DFT results

CSi3 in P3m1, no. 156, Al replacing C (site 1 of 2), 1/8 substitution by r2SCAN => density of states within about 0.4 eV of the Fermi energy 0.105 states/eV per atom
SrGa2 in P6/mmm by rev-vdW-DF2 => density of states within about 0.4 eV of the Fermi energy 0.428 states/eV per atom
Co2Pd in P-6m2, Au substituting for Pd, 12.5% Au by PBEsol => density of states within about 0.4 eV of the Fermi energy 1.050 states/eV per atom, near-EF spin polarization -67.82 %, total spin magnetic moment of the cell 29.98 μ_B, max. atomic spin moment ms 1.878 μ_B
double perovskite Ba2CaIrO6, K replacing Ba, 1/6 substitution by vdW-DF2 (remark: doubtful) => density of states within about 0.4 eV of the Fermi energy 0.630 states/eV per atom
fluorite-type Al2Cu, Co replacing Cu, 12.5% Co doping by RPBE => density of states within about 0.4 eV of the Fermi energy 0.351 states/eV per atom
ZrGa2 in Cmmm by PBEsol => density of states within about 0.4 eV of the Fermi energy 0.357 states/eV per atom
spinel-type Fe2AlO4 by LDA => density of states within about 0.4 eV of the Fermi energy 0.481 states/eV per atom, near-EF spin polarization -55.63 %, max. atomic spin moment ms 3.622 μ_B
Ca2SnGe2 in P4/mbm, no. 127, Sb replacing Ge, 12.5% Sb doping by PBEsol => density of states within about 0.4 eV of the Fermi energy 0.357 states/eV per atom